First-principles data

According to r²SCAN, BaFeN2 (I-42d) has a strain at the best match to Fe(001) that keeps its symmetry of 1.7 %, a smallest cell that fits Fe(001) within 2% of 33 Å², a strain at the best simple match to Fe(001) that keeps its symmetry of 1.7 % and a strain at the best simple match to Fe(001) of 1.7 %. According to r²SCAN, CuCo3SnSe5 (P-4m2) has a strain at the best match to Fe(001) that keeps its symmetry of 2.8 %, a smallest cell that fits Fe(001) within 2% of 140 Å² and a strain at the best simple match to Fe(001) of 2.8 %.